DFT results

Task: estimate the r²SCAN result for Cd3Ni2La2 in #65.
Answer: bulk elastic modulus 58 GPa

Task: estimate the r2SCAN+rVV10 result for La4ThBi5 in I4/m.
Answer: bulk elastic modulus 59 GPa

Task: estimate the r²SCAN result for Hf2GeN in P63/mmc.
Answer: bulk elastic modulus 181 GPa

Q: What does r²SCAN give for CoCuS4 in #14?
A: The bulk elastic modulus is 99 GPa.